Calculated properties

the gas-phase dissociative ionization e⁻ + GeCl3(OSiMe3) → GeCl3⁺ + OSiMe3 + 2 e⁻ by B2GP-PLYP-D3(BJ)//ωB97X-D3(BJ) (remark: not checked against measurements) -> 0 K thermochemical threshold energy 13.02 eV
formation of the B(SH)⁺/SH⁻ ion pair in electron collisions with free B(SH)2 molecules by CCSD(T)//ωB97X-D3(BJ) (remark: not checked against measurements) -> 0 K thermochemical threshold energy 10.23 eV
ion-pair production in the gas phase (e + GeF2Cl → GeF2⁺ + Cl⁻ + e) by PBE0-D3(BJ)//ωB97X-D3(BJ) (remark: not checked against measurements) -> 0 K thermochemical threshold energy 9.64 eV
gas-phase dissociative attachment (e + FSO3H → OH⁻ + SO2F), parent molecule: fluorosulfonic acid by B2GP-PLYP-D3(BJ)//ωB97X-D3(BJ) (remark: not checked against measurements) -> 0 K thermochemical threshold energy 2.05 eV
gas-phase ion-pair formation e⁻ + SiH2(OMe2) → SiH2⁻ + Me2O⁺ + e⁻ by CCSD(T)//ωB97X-D3(BJ) (remark: not checked against measurements) -> 0 K thermochemical threshold energy 9.68 eV
the gas-phase dissociative ionization e⁻ + TiMeCl → TiCl⁺ + CH3 + 2 e⁻ by ωB97M-V//ωB97X-D3(BJ) (remark: not checked against measurements) -> 0 K thermochemical threshold energy 9.67 eV
dissociative electron attachment to gas-phase Sn(OH) giving Sn⁻ + OH by ωB97M-V//ωB97X-D3(BJ) (remark: not checked against measurements) -> 0 K thermochemical threshold energy 2.60 eV
gas-phase dissociative ionization e⁻ + SiH3(OEt) → SiH3⁺ + OEt + 2 e⁻ by CCSD(T)//ωB97X-D3(BJ) (remark: not checked against measurements; a structure keeps a stray imaginary mode) -> 0 K thermochemical threshold energy 12.83 eV
reaction TaHF4(g) + e⁻ → TaF4(g) + H⁻(g) by CCSD(T)//ωB97X-D3(BJ) (remark: not checked against measurements) -> 0 K thermochemical threshold energy 2.21 eV
ionizing collision of an electron with a free SbF5 molecule producing SbF4 + F⁺ + 2e by CCSD(T)//ωB97X-D3(BJ) (remark: not checked against measurements) -> 0 K thermochemical threshold energy 21.85 eV
AsHBr⁻ + H dissociation channel of electron attachment to an isolated AsH2Br molecule by r²SCAN-D4//ωB97X-D3(BJ) (remark: not checked against measurements) -> 0 K thermochemical threshold energy 1.35 eV
gas-phase dissociative ionization e⁻ + SiHMeCl → SiHMe + Cl⁺ + 2 e⁻ by CCSD(T)//ωB97X-D3(BJ) (remark: not checked against measurements) -> 0 K thermochemical threshold energy 16.59 eV
gas-phase dissociative electron attachment e⁻ + B(OEt)2 → B(OEt) + OEt⁻ by CCSD(T)//ωB97X-D3(BJ) (remark: not checked against measurements) -> 0 K thermochemical threshold energy 1.89 eV
WH3⁻ + H dissociation channel of electron attachment to an isolated WH4 molecule by PBE0-D3(BJ)//ωB97X-D3(BJ) (remark: not checked against measurements) -> 0 K thermochemical threshold energy 1.93 eV
process e⁻ + Ru(CO)2(PF3) → Ru(CO)(PF3)⁻ + CO (DEA, gas phase) by ωB97M-V//ωB97X-D3(BJ) (remark: not checked against measurements) -> 0 K thermochemical threshold energy -0.01 eV
gas-phase dissociative ionization e⁻ + TiCl2(NMe2)2 → TiCl2(NMe2)⁺ + NMe2 + 2 e⁻ by PBE0-D3(BJ)//ωB97X-D3(BJ) (remark: not checked against measurements) -> 0 K thermochemical threshold energy 10.65 eV
dissociative electron ionisation of isolated W(CO)3 (products: W(CO)2, CO⁺, 2 e⁻) by B2GP-PLYP-D3(BJ)//ωB97X-D3(BJ) (remark: not checked against measurements) -> 0 K thermochemical threshold energy 17.05 eV
CoHF⁻ + H dissociation channel of electron attachment to an isolated CoH2F molecule by CCSD(T)//ωB97X-D3(BJ) (remark: not checked against measurements; some of this molecule's thresholds have a large triples correction; a ground state's spin is unsure; a species has a lower, rearranged form) -> 0 K thermochemical threshold energy -0.64 eV
ionizing collision of an electron with a free HCOCl molecule producing ClCO + H⁺ + 2e by ωB97M-V//ωB97X-D3(BJ) (remark: not checked against measurements) -> 0 K thermochemical threshold energy 17.32 eV
dissociative electron attachment to gas-phase GeS yielding S⁻ and Ge by ωB97M-V//ωB97X-D3(BJ) (remark: not checked against measurements; an atom's spin-orbit lowering may be too small) -> 0 K thermochemical threshold energy 3.44 eV
ionizing collision of an electron with a free CF3CO molecule producing CF3C + O⁺ + 2e, parent molecule: trifluoroacetyl radical by B2GP-PLYP-D3(BJ)//ωB97X-D3(BJ) (remark: not checked against measurements) -> 0 K thermochemical threshold energy 21.69 eV
the gas-phase dissociative electron attachment e⁻ + Y(SiH3)3 → Y(SiH3)2⁻ + SiH3 by B2GP-PLYP-D3(BJ)//ωB97X-D3(BJ) (remark: not checked against measurements) -> 0 K thermochemical threshold energy 0.89 eV
gas-phase ion-pair formation e⁻ + Ir(CO)(CNMe) → Ir(CO)⁺ + CNMe⁻ (as loosely held pieces) + e⁻, CNMe: methyl isocyanide by CCSD(T)//ωB97X-D3(BJ) (remark: not checked against measurements) -> 0 K thermochemical threshold energy 11.12 eV
the gas-phase dissociative electron attachment e⁻ + WF2Cl3 → WFCl3⁻ + F by ωB97M-V//ωB97X-D3(BJ) (remark: not checked against measurements) -> 0 K thermochemical threshold energy 2.21 eV